DFT results

compound; space group; functional; density of states at the Fermi level [per eV per atom]
LaMg8Cu4; I4/mmm; r2SCAN meta-GGA; 0.55